Computed values

CaIn2O4 (space group Fd-3m), neutral Ca vacancy, 28-atom cell | PBE+D3 | net spin moment of the cell 2 μB | largest spin moment on one atom 0.509 μB
tantalum niobium phosphide (TaNb6P7) (space group P-6m2), neutral P vacancy (VP) (site 1 of 4), supercell of 42 atoms | PBE (remark: doubtful) | net spin moment of the cell 0.348 μB | largest spin moment on one atom 0.022 μB
Hg3Cd3Se5Te (space group P3m1), neutral Se vacancy (VSe) (site 3 of 5), supercell of 36 atoms | PW91 | net spin moment of the cell 0.000 μB | largest spin moment on one atom 0.000 μB
tin germanide (SnGe) (space group P3m1), Sn-site Mn (MnSn), 1-in-18 replacement | PBE (remark: doubtful: the moment doesn't fit the electron count, so bands are partly filled on this k-mesh) | net spin moment of the cell 3.64 μB | largest spin moment on one atom 3.456 μB
In3Ga3PAs5 (space group P3m1), C substituting for As (site 2 of 5), 6.67% C | SCAN (remark: doubtful) | net spin moment of the cell 0.015 μB | largest spin moment on one atom 0.001 μB
GeSiS4 (space group I-4), B substituting for Si, 1 in 5 | PBE | net spin moment of the cell 1 μB | largest spin moment on one atom 0.101 μB
mercury aluminum sulfide (HgAl2S4) (space group I41/amd), Hg-site Tl (TlHg), 1-in-4 replacement | PBE (remark: doubtful) | net spin moment of the cell 0.217 μB | largest spin moment on one atom 0.050 μB
MgZn3S3Te (space group P3m1), P substituting for Te, 1 in 4 | LDA (remark: doubtful: the moment doesn't fit the electron count, so bands are partly filled on this k-mesh) | net spin moment of the cell 0.525 μB | largest spin moment on one atom 0.124 μB
H2NiO2 (space group P-3m1), neutral O vacancy (VO), supercell of 45 atoms | r2SCAN+rVV10 | net spin moment of the cell 18 μB | largest spin moment on one atom 1.694 μB
intermetallic Ti3Al (space group P63/mmc), Ti-site Mn (MnTi), 1-in-18 replacement | PBEsol (remark: doubtful: the moment doesn't fit the electron count, so bands are partly filled on this k-mesh) | net spin moment of the cell 1.973 μB | largest spin moment on one atom 2.138 μB
antifluorite Li2Se, Se-site I (ISe), 1-in-16 replacement | BLYP (remark: doubtful) | net spin moment of the cell 0.133 μB | largest spin moment on one atom 0.006 μB
monoclinic ZrO2, Zr-site Ta (TaZr), 25% Ta doping | BLYP (remark: doubtful) | net spin moment of the cell 0.089 μB | largest spin moment on one atom 0.042 μB
SnHfS3Se (space group P3m1), S-site As (AsS) (site 2 of 3), 1-in-12 replacement | vdW-DF-cx (remark: doubtful) | net spin moment of the cell 0.074 μB | largest spin moment on one atom 0.023 μB
YSi2NbO8 (space group I-4), P substituting for O (site 1 of 2), 1 in 16 | PBEsol | net spin moment of the cell 1 μB | largest spin moment on one atom 0.562 μB
A-site-ordered perovskite Sn4Cu3SrO12, Cu-site Ag (AgCu), 1-in-6 replacement | PBEsol+U (remark: doubtful: the moment doesn't fit the electron count, so bands are partly filled on this k-mesh) | net spin moment of the cell 4.984 μB | largest spin moment on one atom 0.727 μB
willemite-II Si3N4 (space group I-43d), Bi substituting for Si, 1 in 12 | RPBE | net spin moment of the cell 0.956 μB | largest spin moment on one atom 0.154 μB
thallium lead iodide (TlPbI3) (space group Cmcm), neutral I vacancy (VI) (site 2 of 2), supercell of 30 atoms | AM05 | net spin moment of the cell 1 μB | largest spin moment on one atom 0.143 μB
Ge2SiN4 (space group Pm), In substituting for Ge (site 3 of 4), 1 in 12 | LDA (remark: doubtful: the moment doesn't fit the electron count, so bands are partly filled on this k-mesh) | net spin moment of the cell 0.614 μB | largest spin moment on one atom 0.146 μB
rutile ZnF2 (space group P42/mnm), neutral interstitial F (F_i), supercell of 24 atoms | LDA | net spin moment of the cell 1 μB | largest spin moment on one atom 0.449 μB
BeO (space group P42/mnm), Ga substituting for Be, 1 in 16 | SCAN | net spin moment of the cell 1 μB | largest spin moment on one atom 0.357 μB
gallium aluminum arsenide (GaAl7As8) (space group P-4m2), Al-site Si (SiAl) (site 3 of 3), 1-in-14 replacement | r2SCAN+rVV10 (remark: doubtful) | net spin moment of the cell 0.250 μB | largest spin moment on one atom 0.022 μB
tin silicide (SnSi4) (space group C2/m), Si-site Mg (MgSi) (site 4 of 4), 1-in-24 replacement | LDA | net spin moment of the cell 0.070 μB | largest spin moment on one atom 0.003 μB
mercury zinc tin phosphide (HgZn2Sn3P6) (space group P-4m2), Sn-site Nb (NbSn) (site 2 of 2), 1-in-6 replacement | PBEsol (remark: doubtful: the moment doesn't fit the electron count, so bands are partly filled on this k-mesh) | net spin moment of the cell 0.776 μB | largest spin moment on one atom 0.655 μB
orthorhombic Ti2La2O7 (space group Cmc21), Ti-site Fe (FeTi) (site 2 of 2), 1-in-8 replacement | PBEsol | net spin moment of the cell 4 μB | largest spin moment on one atom 2.744 μB
BiSbTe3, Sb-site Pb (PbSb) in a sheet, doped with 25% lead, biaxially strained in-plane by +3% | PBE (remark: doubtful: the moment doesn't fit the electron count, so bands are partly filled on this k-mesh) | net spin moment of the cell 0.777 μB | largest spin moment on one atom 0.076 μB
Al4Sb3As (space group P-43m), neutral interstitial As (As_i), supercell of 32 atoms | BLYP (remark: doubtful: the moment doesn't fit the electron count, so bands are partly filled on this k-mesh) | net spin moment of the cell 0.881 μB | largest spin moment on one atom 0.192 μB
KF (space group Fm-3m), neutral F vacancy, 32-atom cell | HSE06@PBE | net spin moment of the cell 1 μB | largest spin moment on one atom 0.013 μB
cubic AlCs3F6 (space group Fm-3m), neutral Al vacancy (VAl), supercell of 40 atoms | PBE | net spin moment of the cell 3 μB | largest spin moment on one atom 0.395 μB
Li5TaO5 (space group C2/m), neutral Li vacancy (site 1 of 3), 33-atom cell | r2SCAN | net spin moment of the cell 1 μB | largest spin moment on one atom 0.132 μB
magnesium zinc telluride (MgZnTe2) (space group R3m), Zn-site Ag (AgZn) (site 1 of 2), 1-in-8 replacement | r2SCAN+D3(BJ)-ATM (remark: doubtful: the moment doesn't fit the electron count, so bands are partly filled on this k-mesh) | net spin moment of the cell 0.542 μB | largest spin moment on one atom 0.061 μB
Al5P2As3 (space group Imm2), neutral As vacancy (VAs) (site 2 of 2), supercell of 30 atoms | PBEsol (remark: doubtful: the moment doesn't fit the electron count, so bands are partly filled on this k-mesh) | net spin moment of the cell 0.887 μB | largest spin moment on one atom 0.038 μB
indium gallium aluminum nitride (InGaAl4N6) (space group Cm), neutral N vacancy (VN) (site 3 of 6), supercell of 36 atoms | PBE (remark: doubtful) | net spin moment of the cell 0.186 μB | largest spin moment on one atom 0.031 μB